At the r2SCAN+D3(BJ) level, the point defect S_I in SrCaNI (space group P6_3mc) (1 out of 8) shows a net μ_spin per cell of 1 μB and a largest local spin magnetic moment μ_spin of 0.374 μB. According to DFT-r2SCAN, the neutral point defect H_i in Sn3PS4F3 (space group R3) (calculated in a cell of 33 atoms) has a net μ_spin per cell of 1 μB and a largest local spin magnetic moment μ_spin of 0.176 μB. At the rev-vdW-DF2 level, Re substituting for Pt in 1T-PtS2 (space group P-3m1) (1 in 9) shows a net μ_spin per cell of 2.967 μB and a largest local spin magnetic moment μ_spin of 1.839 μB. According to DFT-PBEsol, As substituting for Si (site 1 of 4) in MnFe3Si8 (space group P4/mmm) (6.25% As) (remark: doubtful) has a net μ_spin per cell of 0.316 μB. At the r2SCAN+D3(BJ) level, the point defect Pb_Zr in zirconium sulfide ZrS3 (space group P2_1/m) (1 out of 8) shows a net μ_spin per cell of 2 μB and a largest local spin magnetic moment μ_spin of 0.235 μB. According to LAK, the point defect Ge_B in Al2BP2As (space group I-4m2) (1 out of 5) (remark: doubtful) has a net μ_spin per cell of 0.999 μB. According to DFT-r2SCAN, the point defect Cu_Cd (site 1 of 2) in beryllium cadmium telluride BeCd3Te4 (space group I-42m) (1 out of 15) (remark: doubtful: the moment doesn't fit the electron count, so bands are partly filled on this k-mesh) has a net μ_spin per cell of 0.740 μB and a largest local spin magnetic moment μ_spin of 0.167 μB. At the HSE03 level, the neutral point defect V_O (next to 1 Hf and 2 Nb) in hafnium niobium titanium oxide HfNb2TiO8 (space group C2) (calculated in a cell of 36 atoms) shows a net μ_spin per cell of 2.005 μB and a largest local spin magnetic moment μ_spin of 0.748 μB. According to DFT-PBEsol, the point defect Cu_Zn (site 2 of 2) in beryllium zinc sulfide BeZn4S5 (space group I-4m2) (1 out of 20) (remark: doubtful: the moment doesn't fit the electron count, so bands are partly filled on this k-mesh) has a net μ_spin per cell of 0.846 μB and a largest local spin magnetic moment μ_spin of 0.258 μB. According to DFT-PBEsol, a neutral Lu vacancy in LuF3 (space group Pm-3m) (32-atom cell) has a net μ_spin per cell of 3 μB and a largest local spin magnetic moment μ_spin of 0.445 μB. At the DFT-PBEsol level, Li substituting for Zn in Ca3ZnMnO6 (space group R-3c) (1 in 4) (remark: not the ground state) shows a net μ_spin per cell of 11 μB and a largest local spin magnetic moment μ_spin of 2.375 μB. At the DFT (LDA) level, the neutral point defect V_H (site 1 of 2) in Rb2H2SeO2Cl4 (space group Cmc2_1) (calculated in a cell of 44 atoms) shows a net μ_spin per cell of 1 μB and a largest local spin magnetic moment μ_spin of 0.610 μB. According to DFT-r2SCAN, the point defect O_F in francium rhodium fluoride FrRhF6 (space group R-3) (1 out of 18) has a net μ_spin per cell of 7 μB and a largest local spin magnetic moment μ_spin of 1.181 μB. According to DFT-r2SCAN, the neutral point defect Hf_Ba (6-fold site) in barium hafnium sulfide Ba2HfS4 (space group P2_1/m) (calculated in a cell of 28 atoms) has a net μ_spin per cell of 2 μB and a largest local spin magnetic moment μ_spin of 0.704 μB. According to DFT-r2SCAN, the point defect Mn_Ir in IrCoPt intermetallic (space group I4mm) (1 out of 18) (remark: doubtful) has a net μ_spin per cell of 2.835 μB. At the DFT-r2SCAN level, Hf substituting for Ta in Mn2Ta2O7 (space group C2/m) (1 in 6) (remark: not the ground state) shows a net μ_spin per cell of 29 μB and a largest local spin magnetic moment μ_spin of 4.320 μB.